{"formula": "Ti3Zn2N", "sg": "#213", "case": "(0 0 1) facet, t_film = 10.1 Å", "xc": "HISS", "DOS near E_F (about ±0.2 eV) [states/eV per atom]": 0.488}